{"formula": "a free-standing (111) film of 5 cation layers cut from rhombohedral (R3) HfO2", "case": "indexed on a 5.1 × 5.1 × 5.1 Å cell, with 2 H2O taken up on each face per 44 Å² cell, faces named by its polarization as cut", "xc": "PBEsol on r²SCAN+rVV10 geometries", "remark": "not checked against measurements; the film left that phase as it relaxed, and what it became depends on the search; sensitive to the arrangement of H", "vacuum level at the polarization's positive face minus that at its negative face [eV]": 0.00}
{"formula": "Pca2_1 ZrO2 (001) slab in vacuum (6 cation layers)", "case": "P along [001], double-sided H2O adsorption (2 per face) with 1 H⁺ removed at P+ and re-adsorbed at P−, all per 27 Å² cell", "xc": "r²SCAN+rVV10", "remark": "not checked against measurements; sensitive to the arrangement of H", "vacuum level at the polarization's positive face minus that at its negative face [eV]": 0.50}
{"formula": "a free-standing (011) film of 6 cation layers cut from polar orthorhombic (Pca21) Hf0.5Zr0.5O2", "case": "polar axis c, Hf and Zr in alternate planes, bare", "xc": "LDA on r²SCAN+rVV10 geometries", "remark": "not checked against measurements; it may have no barrier to the lower form; only metastable", "vacuum level at the polarization's positive face minus that at its negative face [eV]": -0.62}
{"formula": "free-standing wurtzite (P6_3mc) AlN(0001) slab with 6 cation layers", "case": "adsorption of NH2⁻ at the positive polar face and H⁺ at the opposite face, each at an areal density of 3 per 33 Å², 2×2 cell", "xc": "HSE06 on r²SCAN+rVV10 geometries", "remark": "not checked against measurements; sensitive to the arrangement of H", "vacuum level at the polarization's positive face minus that at its negative face [eV]": 1.59}